{"compound": "Hg4TeSe3", "space_group": "P-43m", "method": "revTPSS", "remark": "doubtful: it includes the strain energy of another functional's geometry", "mixing energy relative to HgTe and HgSe in the F-43m structure [meV/atom]": 6.780}